Formula	Symmetry	Case	Theory	Remark	Result	measured
Nb5Mn5Si6	#157	-	WC	-	mean density of states in a window of roughly ±0.4 eV centred on EF 0.813 states/eV per atom; spin polarization near the Fermi level -7.25 %; largest local magnetic moment (spin contribution) 2.593 Bohr magnetons	-
Si3C2Ge	Cmc21	at 16 GPa	PBE	doubtful	mean density of states in a window of roughly ±0.4 eV centred on EF 0.208 states/eV per atom	-
CoS2	Pa-3	at 3 GPa	PBE	-	mean density of states in a window of roughly ±0.4 eV centred on EF 0.573 states/eV per atom; spin polarization near the Fermi level 21.33 %; largest local magnetic moment (spin contribution) 0.655 Bohr magnetons	CoS2 (pyrite type, Pa-3) at ambient pressure: ordered moment 0.882 μB (single crystal, for Co, 20 K, unpolarised neutron diffraction)
MnSeTe	#14	+2.4% strain along the [001] axis, no transverse cell relaxation	PBEsol	-	mean density of states in a window of roughly ±0.4 eV centred on EF 0.662 states/eV per atom; spin polarization near the Fermi level 10.04 %; largest local magnetic moment (spin contribution) 3.304 Bohr magnetons; uniaxial tensile stress (negative in compression) 3.645 GPa	-
RuNiAl2	#139	-	TPSS	-	mean density of states in a window of roughly ±0.4 eV centred on EF 0.358 states/eV per atom; energy per atom referenced to the Cmmm atomic arrangement 25.65 meV atom⁻¹	-
TiV4Si3	I4/mcm	-2.4% biaxial strain in the (001) plane	LDA	doubtful: the average over energy may be far from the value at the Fermi level itself, and can even change the other way	mean density of states in a window of roughly ±0.4 eV centred on EF 0.812 states/eV per atom	-
Co5Pd	Amm2	-1.5% biaxial strain in the (001) plane	PBEsol	-	mean density of states in a window of roughly ±0.4 eV centred on EF 0.930 states/eV per atom; spin polarization near the Fermi level -57.27 %; largest local magnetic moment (spin contribution) 1.702 Bohr magnetons; mean in-plane stress σ∥ (positive = tensile) -6.449 GPa	-
MoV3Se8	C2/m	-1.6% biaxial strain in the (001) plane	LDA	-	mean density of states in a window of roughly ±0.4 eV centred on EF 0.725 states/eV per atom; spin polarization near the Fermi level 3.08 %; largest local magnetic moment (spin contribution) 0.811 Bohr magnetons	-
HfTaCN	#25	-	revTPSS	-	mean density of states in a window of roughly ±0.4 eV centred on EF 0.622 states/eV per atom	-
VMoGe4	P21/m	-	r2SCAN	-	mean density of states in a window of roughly ±0.4 eV centred on EF 0.408 states/eV per atom	-
RhCo6Ni5	#156	-	r2SCAN	-	mean density of states in a window of roughly ±0.4 eV centred on EF 0.915 states/eV per atom; spin polarization near the Fermi level -66.06 %; largest local magnetic moment (spin contribution) 1.976 Bohr magnetons	-
MnPd	#123	-	PBE+rVV10L	-	mean density of states in a window of roughly ±0.4 eV centred on EF 0.492 states/eV per atom; largest local magnetic moment (spin contribution) 3.738 Bohr magnetons	MnPd (CuAuI type, P4/mmm): ordered moment 4.4 μB (for Mn, 298 K, neutron diffraction)
Nb3S4	#176	-	r2SCAN	doubtful	mean density of states in a window of roughly ±0.4 eV centred on EF 0.352 states/eV per atom	-
ordered W0.5Mo0.5N	#187	under biaxial strain of +2.4% in the (0001) plane	SCAN	-	mean density of states in a window of roughly ±0.4 eV centred on EF 0.438 states/eV per atom	-
Ta2W2GeSi7	Imm2	-	r²SCAN+rVV10	-	mean density of states in a window of roughly ±0.4 eV centred on EF 0.241 states/eV per atom	-
fluorite-type SnO2	Fm-3m	-	PBEsol	doubtful	mean density of states in a window of roughly ±0.4 eV centred on EF 0.024 states/eV per atom	-
ordered Mo0.375W0.625N	#12	-	PBE	-	mean density of states in a window of roughly ±0.4 eV centred on EF 0.430 states/eV per atom	-
Ta3VO8	#10	under biaxial strain of -2% in the (001) plane	r2SCAN	-	mean density of states in a window of roughly ±0.4 eV centred on EF 0.318 states/eV per atom; spin polarization near the Fermi level 35.36 %; largest local magnetic moment (spin contribution) 2.207 Bohr magnetons; mean in-plane stress σ∥ (positive = tensile) -4.455 GPa	-
Ba2Cu3O4Cl2	#139	-	r2SCAN	-	mean density of states in a window of roughly ±0.4 eV centred on EF 0.294 states/eV per atom	-
WTiO4	Pmn21	-	LDA (VWN)	-	mean density of states in a window of roughly ±0.4 eV centred on EF 0.419 states/eV per atom	-
Cd6SSe2Te3	#12	-	LDA	-	mean density of states in a window of roughly ±0.4 eV centred on EF 0.275 states/eV per atom	-
Li8VO6	#148	-	PBE	doubtful: the average over energy may be far from the value at the Fermi level itself, and can even change the other way	mean density of states in a window of roughly ±0.4 eV centred on EF 0.225 states/eV per atom	-
Si2CGe	#156	under biaxial strain of -1.5% in the (0001) plane	RPBE	-	mean density of states in a window of roughly ±0.4 eV centred on EF 0.200 states/eV per atom	-
Ru2CoNiSi8	R3m	-	PBE	-	mean density of states in a window of roughly ±0.4 eV centred on EF 0.348 states/eV per atom	-